r2SCAN gives Co4Pt3 (I4/mmm) a formation energy of -0.06 eV/atom.
r2SCAN predicts that Sc3Pd2Ga9 (Immm) has a formation energy of -0.61 eV/atom.
r2SCAN+rVV10 gives In₈Bi₃ (No. 12) a formation energy of 0.04 eV/atom.
r2SCAN predicts that Sr2Pd4AlGe3 (P-4m2) has a formation energy of -0.74 eV/atom.
r2SCAN predicts that PbNb2O6 (R3) has a formation energy of -2.60 eV/atom.
r2SCAN predicts that MnPd8Te2 (C2/m) has a formation energy of -0.32 eV/atom.
r2SCAN+rVV10 gives As₃SI₇ (No. 8) a formation energy of -0.16 eV/atom.
r2SCAN gives YSc₃Mg₃ (No. 176) a formation energy of 0.01 eV/atom.